Calculated properties

Calculations on Ga2TeSe (P-6m2) with PBEsol+D3(BJ) (remark: doubtful: the gap is so narrow that the bands may be inverted) yield a directional harmonic mean hole mass ⟨1/mh*⟩⁻¹ of 0.078 m0. With PBEsol, we obtain for trigonal ordered Sn0.125Si0.875 (P3m1) a theoretical density of 3.037 g cm⁻³, a mean nearest-neighbour (NN) spacing of 2.382 Å, an a of 3.913 Å, a length of lattice vector c of 13.00 Å and an average of the 4 shortest interatomic distances from the Sn site of 2.524 Å. Calculations on monoclinic PbSn2Si5 (Cm) with PBE yield an electronic DOS in a window of about ±0.2 eV centered on the Fermi energy of 0.069 states/eV per atom, a Hill shear modulus of 34.58 GPa and a Young's modulus (Voigt–Reuss–Hill average) of 86.28 GPa. Calculations on monoclinic Pt3WSi4 (Pm) with r2SCAN yield an average of the 10 shortest interatomic distances from the W site of 2.679 Å.